wurtzite-structure ZnO containing 8.33 at.% lithium and 8.33 at.% yttrium relative to total cations, fully relaxed, one Zn40Li4Y4O48 SQS, uniform switching through the layered hexagonal (P6_3/mmc) structure by PBEsol (remark: not checked against measurements) => transition-state energy for polarization switching, relative to the initial polar state 71.8 meV per formula unit, reaction energy of polarization switching, E_final − E_initial, without dopant rearrangement -3.7 meV per formula unit, c-axis spontaneous polarization, half the polarization change on switching 75.0 μC/cm2
MgZn7Se8 (magnesium zinc selenide) (No. 216), ruthenium incorporated on the zinc sublattice, ordered-alloy cell, site 4b, Se coordination number 4, mean interatomic distance to these Se atoms 2.47 Å by HSE06 => shortest Ru–Se bond length, q = -1 2.52 angstrom, displacement of Ru from the lattice site in charge state -1 0.01 angstrom
aqueous cleavage of the Ga-O bond of Ga(OH)2(H2O)-OZn(OH)(H2O)2 (a cluster model of an oxide of In, Ga, Zn or Sn, such as IGZO or ITO) by oxalic acid, 1 M etchant, 3 more waters treated explicitly, bond from the metal to the incoming group forms first by PBE0-D3(BJ)/SMD//B3LYP-D4 (remark: this method missed its lab check; the change with temperature is unreliable; the metal has fewer neighbors than in many solids, so may react far more easily than its film; the metal may hold too few waters; ωB97M-V's barriers on metals are below measured ones; forms with a further bridge, which can be much lower, were left out) => base-10 logarithm of the per-bond Eyring rate in s⁻¹ at 80 °C and an etchant concentration of 1 mol L⁻¹ 4.4
As vacancy near the pseudomorphic In0.5Ga0.5As/InP(001) interface, 0.8 Å into In0.5Ga0.5As from interface 1, local environment 1 Ga + 3 In by HISS (remark: one site in one model; not converged with the cell's size; the same calculation in HSE06 missed its lab check) => U_eff (q = -1) 0.48 eV, U_eff (q = -2) 0.09 eV
a-SiO2 surface at a coverage of 4.1 OH/nm², band of the bend of OH bonded to Si (mixed with the motion of the slab's own bonds; Si-O stretch of OH bonded to Si; the 2nd highest in wavenumber of 3 such; one mode per cell) at the reacting site before the step O-H* + SiMe3(NEt2) → O-SiMe2(NEt2)* + CH4, slab model with a cell area of 1.5 nm² by r²SCAN+rVV10 (remark: one small patch, and a learned potential made the glass; less sure, as it couples to atoms that were held) => portion of the band attributable to the stated motion 59 %
ZrSSe (S-Zr-Se from the bottom) on ZrSe2 bilayer sliding from AbC AbC to AbC BcA stacking, stacking sequence read from the bottom up, capital letters denote anions, lattice-matched by strain by rev-vdW-DF2 (remark: not checked against measurements; sensitive to the choice of valence shells) => AbC AbC stacking interlayer binding energy 19.77 meV/Å^2, sliding barrier out of AbC AbC stacking 34.79 meV per unit cell, areal energy barrier to sliding, leaving the AbC AbC stacking configuration 2.873 meV/Å^2, sliding barrier out of AbC BcA stacking 2.25 meV per unit cell, maximum interlayer shear stress for sliding out of AbC AbC stacking 499 MPa
bare Co(0001), C atom (bonded to 2 H and 2 C; one of 2 alike) of intact adsorbed BuOH, coverage 1.19 per nm² by PBEsol ΔSCF on r²SCAN+rVV10 geometries (remark: its lab check passed, but had no case like this; the hole is probably overscreened in this small cell) => C 1s core-level binding energy relative to E_F (calibrated against one experimental peak) 284.90 eV
Bi3SbTe6 (No. 166), argon interstitial, ordered alloy, under the most favorable growth conditions for the defect, Δμ_Ar = 0 eV relative to the elemental phase by r²SCAN+rVV10 with HSE06 band edges (remark: a lower state may be missing; not converged with the cell's size; not checked against measurements) => defect formation energy of the +4 charge state for E_F at the valence band edge 2.06 eV, defect formation energy of the +3 charge state for E_F at the valence band edge 2.44 eV, defect formation energy of the +2 charge state for E_F at the valence band edge 2.34 eV, defect formation energy of the 0 charge state for E_F at the valence band edge 1.86 eV, E_form (E_F at midgap) 1.86 eV
amorphous InGaO_x (In/Ga = 2/1), In atom (bonded to 5 O; 3.42 Å from the defect) at interstitial H (charge +1; as a hydroxyl; nearest metals Ga at 2.3 Å, In at 2.4 Å, Ga at 2.6 Å, In at 3.0 Å and In at 3.4 Å) by r²SCAN (remark: not checked against measurements; a learned potential made the glass; without the cell's charged background, about 0.2 eV higher per unit of positive charge; with the core hole its sign may differ) => initial-state chemical shift of the In 1s binding energy from its mean in the defect-free film -0.20 eV, initial-state ΔBE(In 1s) vs. the same atom without the defect -0.12 eV
a bilayer of GaSe-type In2SSe (S-In-In-Se from the bottom) on GaSe-type In2SSe (Se-In-In-S from the bottom) midway between AbbA BaaB and AbbA CbbC stacking, sites lettered from the bottom, anions in capitals by optB86b-vdW (remark: not checked against measurements; sensitive to the choice of valence shells) => E_rel vs. AbbA BaaB stacking 20.34 meV per unit cell, vertical separation between the closest atomic planes of neighboring layers 3.051 angstrom
bare cubic TaN(100), distorted, etch step CH3F(g) → CH3 (on 1 Ta) + F (on 1 Ta) (CH3F breaking its C-F bond), in-plane supercell area: 1.54 nm2 by r²SCAN+rVV10 (remark: not checked against measurements; its electronic state is in doubt; the ideal slab's distortion is peculiar to this cell) => activation energy E_a, referenced to the adsorbed state 0.51 eV, transition-state energy vs. reactants at infinite separation -0.04 eV, barrier height for the reverse reaction 3.52 eV, overall barrier (largest rise from any state to a later one) 0.51 eV
Si2CN4 (Aea2), Nb on Si's site by r²SCAN with HSE06 band edges (remark: less sure for a partly filled d or f shell; the host's gap may be too narrow; this method missed its lab check) => trap level E_t − E_v (+1/0) 2.78 eV, trap depth E_c − E_t (+1/0) 3.00 eV, trap level E_t − E_v (0/−1) 4.12 eV, trap depth E_c − E_t (0/−1) 1.65 eV
Ti-alloyed polar Pca2₁ HfO2 with Ti on 12.5% of cation sites, lattice-matched to the polar phase's (001) plane under -2% biaxial strain, own minimum-energy orientation, cation disorder from a single Hf28Ti4O64 SQS by HSE06 on r²SCAN+rVV10 geometries (remark: not checked against measurements) => energy of the highest filled state with respect to the polar Pca2_1 film's, with the anions as the alignment reference -0.08 eV, conduction band edge relative to that of the polar Pca21 film, with levels aligned at the anions -0.09 eV
bare Cu2O (111) substrate, surface Cu atom (bonded to O, and to O of the adsorbate; 0.6 Å below the adsorbate-free surface's top heavy atom) beside reacted CF3COOH (split into C2F3O2 (on Cu) and H (on O)), 0.81 nm⁻² coverage by PBEsol ΔSCF on r²SCAN+rVV10 geometries (remark: its lab check passed, but had no case like this; another termination may be more stable; the surface is metastable, as it has a lower form; includes a rearrangement of the slab; other products may be lower; less sure for a transition metal in a compound) => copper 2p3/2 core-electron binding energy shift (ΔCEBE) from the same level in the substrate 0.20 eV
Ti (P63/mmc), In on Ti's site at the top of the slip by 1/3[-12-10] on (10-10) by r²SCAN (remark: not checked against measurements; this method probably overstates the magnetism) => segregation energy at the site closest to the fault plane (negative = bound) -0.165 eV, ΔE_seg (most favorable site near the fault, negative = segregation favored) -0.235 eV
neutral hydrolysis in water of the Si–C linkage in SiF3–CH2F (cluster model of a low-k film as made or after plasma exposure), pure water, 3 explicit water molecules added, associative alternative to the lowest pathway identified by DLPNO-CCSD(T)/CBS//B3LYP-D4 plus ωB97M-V/SMD solvation (remark: this method missed its lab check; rough, as a constrained structure stands in for a saddle) => activation free energy at 25 °C (largest rise from the reactants or any earlier minimum) 148.8 kJ mol⁻¹
aqueous cleavage of the Ge-O bond of Ge(GeH3)3-OGeH3 (a cluster model of germanium's native oxide) by F⁻, 3 added explicit waters, c(etchant) = 1 mol/L, along the associative path by PBE0-D3(BJ)/SMD//B3LYP-D4 (remark: this method missed its lab check) => free energy of the pre-reaction complex with respect to the isolated reactants at 25 °C 30.5 kJ mol⁻¹, Gibbs free energy change for forming the intermediate adduct from the separated reactants at 25 °C 48.9 kJ mol⁻¹, free energy of the product complex with respect to the isolated reactants at 25 °C 60.3 kJ mol⁻¹
aqueous Si(OSiH3)F2-OSiH3 + F⁻ reaction (Si–O cleavage, SiO2 cluster model), associative path, 1 extra explicit water, 1 M etchant by DLPNO-CCSD(T)/CBS//B3LYP-D4 plus ωB97M-V/SMD solvation (remark: this method missed its lab check; in ωB97M-V/SMD it lies below a neighboring minimum, so is no barrier from that side; with so few waters the separated reactants lie too high, so the etchant seems too reactive) => ΔG(separated reactants → transition state 2) for forming the Si–O bond at 25 °C -20.1 kJ mol⁻¹
c-BN, nickel incorporated on the boron sublattice, spin magnetic moments of 2 and 3 μB in charge states +1 and 0, respectively by r²SCAN (remark: this method missed its lab check) => trap level E_t − E_v (+1/0) 0.14 eV, trap depth E_c − E_t (+1/0) 4.85 eV
cubic Y2O3 (Ia-3), interstitial In, in the lowest form on its migration path by HSE06 (remark: not checked against measurements) => defect relaxation volume in charge state +3 at E_F = E_VBM 11.5 Å^3, relaxation volume ΔV_rel of the +3 charge state, Fermi energy at the conduction band edge 25.5 Å^3
HfZrO4 (Pc), Mg on Hf's site next to a vacancy of O, polar orthorhombic phase, Hf and Zr in alternate (001) planes, charge -1, spin 1/2, on the O site with 2 Hf and 1 Zr at a mean 2.11 Å, about C1 symmetry, nucleus: O with 1 Hf at 2.01 Å, 1 Zr at 2.10 Å and 1 Mg at 2.12 Å, 3.14 Å from the atom with the most spin by HSE06 => isotropic hyperfine parameter a for ¹⁷O -22.2 MHz, ¹⁷O anisotropic HFCC A_aniso (A∥ = A_iso + 2A_aniso) -2.97 MHz, ¹⁷O NQCC 0.89 MHz, electric field gradient asymmetry parameter 0.88, spin density integrated over the atom's Voronoi cell 0.041 electrons, site-projected net spin of s character (PAW sphere) 0.003 electrons
amorphous In-Ga-Zn oxide (In:Ga:Zn = 3:2:1), O atom (bonded to 2 Ga and 1 Zn at 1.82 to 2.18 Å), defect-free, quenched sample 5 by r²SCAN (remark: such values missed their lab check; a learned potential made the glass) => electric quadrupole coupling constant C_Q of the O-17 nucleus 4.79 MHz, quadrupolar asymmetry parameter η_Q 0.41
amorphous InGaO_x (In/Ga = 1/5), Ga atom (bonded to 5 O; 3.41 Å from the defect) at an O vacancy (charge 0; the missing O was bonded to 3 Ga; nearest metals Ga at 1.4 Å, Ga at 1.7 Å, Ga at 2.8 Å, Ga at 3.1 Å and Ga at 3.3 Å) by r²SCAN (remark: not checked against measurements; a learned potential made the glass; includes a lasting rearrangement of the glass; with the core hole its sign may differ) => initial-state chemical shift of the Ga 1s binding energy from its mean in the defect-free film -0.25 eV, initial-state ΔBE(Ga 1s) vs. the same atom without the defect -0.26 eV
amorphous Ga-Zn oxide (Ga:Zn = 5:1), O atom (neighbours Ga at 1.84 Å (which has 4 O), Ga at 1.87 Å (4 O), Ga at 1.88 Å (5 O); 1.93 Å from the defect) at an O vacancy (charge +2; the missing O was bonded to 3 Ga; nearest metals Ga at 2.0 Å, Ga at 2.1 Å, Ga at 2.7 Å, Ga at 2.9 Å and Ga at 3.3 Å), 1 eV broadening, energy scale calibrated to ZnO's measured peak by LAK with a full core hole on r²SCAN geometries (remark: not checked against measurements; a learned potential made the glass; includes a lasting rearrangement of the glass) => X-ray absorption cross-section σ at O K-edge peak 1 of 3 0.97 Mb, oxygen K-edge photoabsorption cross section at peak 2 of 3 1.17 Mb, maximum cross-section of the 3rd of 3 peaks in the O K-edge absorption spectrum 0.34 Mb